Calculated properties

compound, case, functional, remark, "shortest O–Zn distance between the molecule and the surface (O in the molecule, Zn in the surface) [angstrom]", elevation of the precursor's Ru above the highest non-hydrogen atom of the undisturbed layer [angstrom], adsorbate net charge from Bader analysis [e]
amorphous InGaZnO4 with 6.9 OH per nm², "tricarbonyl(trimethylenemethane)ruthenium adsorbed on a full inhibitor layer of aniline (bound by aniline + OH* → C6H6N* + H2O; 4.3 per nm²), less one molecule per cell,, 1.16 nm² cell", r2SCAN+rVV10, one patch of a glass that a learned potential made; the slab has a lower form, 3.04, 0.2, -0.04